First-principles data

## ruthenium impurity at the CSL Σ3 (112)[1-10] symmetric tilt boundary in face-centred cubic copper, substituting on the most compressed Cu site, one solute atom per 0.63 nm²
r²SCAN results
remark: this method missed its lab check
solute binding energy relative to a substitutional site in bulk Cu, negative if bound: 0.21 eV

## In at the Cu/TiN coincidence phase boundary with (111) planes facing each other and N-terminated TiN, substituting on the most open Cu site, one solute atom per 0.66 nm², matched at 4:3 surface cells, rotated by 30°, TiN strained by -2.4% and -2.4%
r²SCAN results
remark: not checked against measurements; an idealized interface, with no sites tried inside the TiN
solute binding energy relative to a substitutional site in bulk Cu, negative if bound: 0.01 eV

## Au impurity at the coincidence interface of (111)-oriented Cu and (0001)-oriented Ru, one solute atom per 0.72 nm², matched at 13:12 surface cells, rotated by 16.1°, Ru strained by -2.7% and -2.7%
RPBE results
remark: not checked against measurements; an idealized interface, with no sites tried inside the Ru
minimum segregation energy over all sites, relative to a substitutional site in bulk Cu (negative if bound): -0.08 eV

## Ag at the coincidence interface of Cu(111) with Al-terminated α-Al2O3(0001), one solute atom per 0.72 nm², matched at 13:4 surface cells, rotated by 13.9°, Al2O3 strained by -4.2% and -4.2%
r²SCAN results
remark: not checked against measurements; an idealized interface, with no sites tried inside the Al2O3; the cell's two interfaces act on each other across the thin layer
minimum segregation energy over all sites, relative to a substitutional site in bulk Cu (negative if bound): -0.66 eV